dissociation of adsorbed cyclo[C(CHCH)CHCHCHCHCH] into cyclo[C(CCH)CHCHCHCHCH]* and H* on Mo(110)
functional: rev-vdW-DF2
remark: not checked against measurements
reaction energy for separately adsorbed reactants and products: -0.64 eV

reaction RuCp2* + O* → Ru(cyclo[CCHCHCHCH])(Cp)* + OH* on Ru(0001)
functional: optB88-vdW//rev-vdW-DF2
remark: this method puts whole depositions too far uphill
reaction energy for separately adsorbed reactants and products: -1.68 eV